zinc iodide (P-3m1), keeping the ZnAt2 lattice
functional: HSE06+D3
computed band gap: 3.05 eV
observed: unstrained ZnI2 (I41/acd): band gap 4.75 eV